First-principles data

Compound & Space group & System & Theory & Average DOS within approximately ±0.2 eV of the Fermi level [states/eV per atom] \\
\hline
orthorhombic Al$_2$As$_4$In$_3$N & Imm2 & constrained to the In$_3$Al$_2$NP$_4$ lattice & rMS-RPBEl & 0.019 \\